We ran MACE-MPA-0 (machine-learned potential) on TaNb₂Ru₈Co (Cm) and found that its average volume per atom is 14.7 Å^3/atom.